Calculated properties

At the PBE0-D3(BJ) level, the gas-phase reaction Si(OH)(OtBu)3 + NH3 → Si(NH2)(OH)(OtBu)2 + tBuOH (remark: not checked against measurements) shows a reaction enthalpy at 298 K of 50.4 kJ/mol and a reaction entropy at 298 K and 1 bar of 40 J/(mol K). At the ωB97M(2)//PBE0-D3(BJ) level, the gas-phase reaction Al(N(CH3)2)2F → AlH(N(CH3)2)F + CH3NCH2 (remark: not checked against measurements) shows a reaction enthalpy at 298 K of 163.0 kJ/mol.